Calculations on amorphous B61C27N12 at 1.921 g/cm³ with r²SCAN+rVV10 (remark: a learned potential made the glass) yield an elastic modulus of 186.764 GPa, a mean number of nearest neighbours of 3.703, an average bond distance of 1.618 Å, a formation energy E_f of 0.066 eV per atom and a pressure P of -5.193 GPa.
Calculations on amorphous Si43H38C19 at 2.251 g/cm³ with r²SCAN+rVV10 (remark: a learned potential made the glass) yield an elastic modulus of 98.265 GPa, an average bond distance of 2.117 Å, a formation energy E_f of 0.131 eV per atom and a pressure P of 6.243 GPa.
With r²SCAN+rVV10, we obtain for Si-N-O glass (38 at.% N and 7 at.% O, balance Si, ρ = 2.349 g/cm³) (remark: a learned potential made the glass) an elastic modulus of 138.568 GPa, a mean number of nearest neighbours of 3.387, an average bond distance of 1.910 Å, a formation energy E_f of -0.846 eV per atom and a pressure P of -6.229 GPa.
With r²SCAN+rVV10, we obtain for Si:H glass (10 at.% H, ρ = 2.267 g/cm³) (remark: a learned potential made the glass) an elastic modulus of 106.804 GPa, an average bond distance of 2.345 Å, a formation energy E_f of 0.257 eV per atom and a pressure P of 1.885 GPa.
With r²SCAN+rVV10, we obtain for SiC0.328N0.164 glass (ρ = 2.581 g/cm³) (remark: a learned potential made the glass) an elastic modulus of 183.434 GPa, an average bond distance of 2.069 Å, a formation energy E_f of 0.002 eV per atom and a pressure P of -4.499 GPa.
Calculations on SiC0.613 glass (ρ = 2.555 g/cm³) with r²SCAN+rVV10 (remark: a learned potential made the glass) yield an elastic modulus of 195.114 GPa, an average bond distance of 2.043 Å, a formation energy E_f of 0.240 eV per atom and a pressure P of -7.968 GPa.
With r²SCAN+rVV10, we obtain for Si0.247C0.753:H glass (7 at.% H, ρ = 2.629 g/cm³) (remark: a learned potential made the glass) an elastic modulus of 237.901 GPa, a mean number of nearest neighbours of 3.571, an average bond distance of 1.718 Å, a formation energy E_f of 0.473 eV per atom and a pressure P of 3.567 GPa.
Calculations on amorphous B70H18N12 at 1.861 g/cm³ with r²SCAN+rVV10 (remark: a learned potential made the glass) yield an elastic modulus of 168.115 GPa, a mean number of nearest neighbours of 5.030, an average bond distance of 1.729 Å, a formation energy E_f of -0.085 eV per atom and a pressure P of -2.048 GPa.
Calculations on amorphous C62Si38 at 2.567 g/cm³ with r²SCAN+rVV10 (remark: a learned potential made the glass) yield an elastic modulus of 235.894 GPa, an average bond distance of 1.825 Å, a formation energy E_f of 0.393 eV per atom and a pressure P of -4.815 GPa.
With r²SCAN+rVV10, we obtain for Si0.579C0.126N0.295:H glass (5 at.% H, ρ = 2.424 g/cm³) (remark: a learned potential made the glass) an elastic modulus of 158.201 GPa, an average bond distance of 1.949 Å, a formation energy E_f of -0.332 eV per atom and a pressure P of -4.363 GPa.
With r²SCAN+rVV10, we obtain for Si0.478B0.326C0.196:H glass (8 at.% H, ρ = 2.402 g/cm³) (remark: a learned potential made the glass) an elastic modulus of 156.950 GPa, an average bond distance of 1.995 Å, a formation energy E_f of 0.302 eV per atom and a pressure P of -1.080 GPa.
With r²SCAN+rVV10, we obtain for amorphous Si95H5 at 2.243 g/cm³ (remark: a learned potential made the glass) an elastic modulus of 109.523 GPa, an average bond distance of 2.362 Å, a formation energy E_f of 0.263 eV per atom and a pressure P of -0.604 GPa.
With r²SCAN+rVV10, we obtain for amorphous Si77C15N8 at 2.484 g/cm³ (remark: a learned potential made the glass) an elastic modulus of 151.198 GPa, an average bond distance of 2.162 Å, a formation energy E_f of 0.096 eV per atom and a pressure P of -3.344 GPa.
Calculations on amorphous B67H33 at 2.005 g/cm³ with r²SCAN+rVV10 (remark: a learned potential made the glass) yield an elastic modulus of 213.945 GPa, a mean number of nearest neighbours of 6.242, an average bond distance of 1.759 Å, a formation energy E_f of 0.113 eV per atom and a pressure P of 13.755 GPa.
With r²SCAN+rVV10, we obtain for C:H glass (33 at.% H, ρ = 2.654 g/cm³) (remark: a learned potential made the glass) an elastic modulus of 486.520 GPa, a mean number of nearest neighbours of 3.762, an average bond distance of 1.511 Å, a formation energy E_f of 0.326 eV per atom and a pressure P of 23.046 GPa.
Calculations on SiB0.087 glass (ρ = 2.429 g/cm³) with r²SCAN+rVV10 (remark: a learned potential made the glass) yield an elastic modulus of 126.728 GPa, a mean number of nearest neighbours of 4.070, an average bond distance of 2.298 Å, a formation energy E_f of 0.291 eV per atom and a pressure P of 1.471 GPa.
With r²SCAN+rVV10, we obtain for SiB12.833C2N0.833 glass (ρ = 1.938 g/cm³) (remark: a learned potential made the glass) an elastic modulus of 198.302 GPa, an average bond distance of 1.763 Å, a formation energy E_f of 0.247 eV per atom and a pressure P of -6.745 GPa.
Calculations on Si0.671N0.329:H glass (15 at.% H, ρ = 2.643 g/cm³) with r²SCAN+rVV10 (remark: a learned potential made the glass) yield an elastic modulus of 159.406 GPa, a mean number of nearest neighbours of 3.682, an average bond distance of 2.003 Å, a formation energy E_f of -0.369 eV per atom and a pressure P of 3.890 GPa.
With r²SCAN+rVV10, we obtain for Si0.744N0.256:H glass (14 at.% H, ρ = 2.447 g/cm³) (remark: a learned potential made the glass) an elastic modulus of 128.234 GPa, a mean number of nearest neighbours of 3.744, an average bond distance of 2.095 Å, a formation energy E_f of -0.230 eV per atom and a pressure P of 1.609 GPa.
With r²SCAN+rVV10, we obtain for amorphous N38Si37C25 at 2.584 g/cm³ (remark: a learned potential made the glass) an elastic modulus of 214.292 GPa, a mean number of nearest neighbours of 3.373, an average bond distance of 1.746 Å, a formation energy E_f of -0.446 eV per atom and a pressure P of -5.779 GPa.
Calculations on C:H glass (35 at.% H, ρ = 1.672 g/cm³) with r²SCAN+rVV10 (remark: a learned potential made the glass) yield an elastic modulus of 97.386 GPa, a mean number of nearest neighbours of 3.194, an average bond distance of 1.438 Å, a formation energy E_f of 0.181 eV per atom and a pressure P of 1.131 GPa.
With r²SCAN+rVV10, we obtain for amorphous B66N26C8 at 3.087 g/cm³ (remark: a learned potential made the glass) an elastic modulus of 591.300 GPa, a mean number of nearest neighbours of 4.617, an average bond distance of 1.643 Å, a formation energy E_f of -0.271 eV per atom and a pressure P of 17.858 GPa.
Calculations on Si0.585C0.415:H glass (35 at.% H, ρ = 2.136 g/cm³) with r²SCAN+rVV10 (remark: a learned potential made the glass) yield an elastic modulus of 110.180 GPa, an average bond distance of 1.937 Å, a formation energy E_f of 0.074 eV per atom and a pressure P of -0.441 GPa.
Calculations on B-N glass (39 at.% N, balance B, ρ = 2.630 g/cm³) with r²SCAN+rVV10 (remark: a learned potential made the glass) yield an elastic modulus of 351.196 GPa, a mean number of nearest neighbours of 3.765, an average bond distance of 1.575 Å, a formation energy E_f of -0.644 eV per atom and a pressure P of 2.295 GPa.
Calculations on B-C glass (48 at.% C, balance B, ρ = 2.981 g/cm³) with r²SCAN+rVV10 (remark: a learned potential made the glass) yield an elastic modulus of 529.598 GPa, a mean number of nearest neighbours of 4.650, an average bond distance of 1.634 Å, a formation energy E_f of 0.451 eV per atom and a pressure P of 24.699 GPa.
Calculations on amorphous Si82H13C5 at 2.339 g/cm³ with r²SCAN+rVV10 (remark: a learned potential made the glass) yield an elastic modulus of 106.842 GPa, an average bond distance of 2.306 Å, a formation energy E_f of 0.250 eV per atom and a pressure P of 2.340 GPa.
Calculations on Si:H glass (6 at.% H, ρ = 2.192 g/cm³) with r²SCAN+rVV10 (remark: a learned potential made the glass) yield an elastic modulus of 107.434 GPa, an average bond distance of 2.371 Å, a formation energy E_f of 0.269 eV per atom and a pressure P of -1.502 GPa.
With r²SCAN+rVV10, we obtain for C:H glass (46 at.% H, ρ = 2.159 g/cm³) (remark: a learned potential made the glass) an elastic modulus of 240.886 GPa, a mean number of nearest neighbours of 3.641, an average bond distance of 1.491 Å, a formation energy E_f of 0.165 eV per atom and a pressure P of 21.295 GPa.
Calculations on Si0.371B0.443N0.186:H glass (30 at.% H, ρ = 1.733 g/cm³) with r²SCAN+rVV10 (remark: a learned potential made the glass) yield an elastic modulus of 65.232 GPa, a mean number of nearest neighbours of 4.265, an average bond distance of 1.895 Å, a formation energy E_f of -0.157 eV per atom and a pressure P of -0.746 GPa.
With r²SCAN+rVV10, we obtain for C:H glass (16 at.% H, ρ = 2.665 g/cm³) (remark: a learned potential made the glass) an elastic modulus of 442.007 GPa, a mean number of nearest neighbours of 3.439, an average bond distance of 1.486 Å, a formation energy E_f of 0.484 eV per atom and a pressure P of 15.541 GPa.
Calculations on SiB0.163 glass (ρ = 2.199 g/cm³) with r²SCAN+rVV10 (remark: a learned potential made the glass) yield an elastic modulus of 113.413 GPa, an average bond distance of 2.284 Å, a formation energy E_f of 0.314 eV per atom and a pressure P of -3.035 GPa.
With r²SCAN+rVV10, we obtain for B4C glass (ρ = 1.972 g/cm³) (remark: a learned potential made the glass) an elastic modulus of 239.579 GPa, a mean number of nearest neighbours of 4.997, an average bond distance of 1.744 Å, a formation energy E_f of 0.348 eV per atom and a pressure P of -6.971 GPa.